DFT results

Compound; Symmetry; Functional; Crystallographic density Dx [g/cm^3]; Energy relative to competing phases [meV per atom]; E_coh per atom [eV per atom]; Density of states at the Fermi energy [per eV per atom]
MgAuInSe2; Pccm; r2SCAN+rVV10; 6.49; 270; 3.33; 0.12
RhCo2Li; P4mm, no. 99; r2SCAN; 8.06; 152; 4.05; 0.55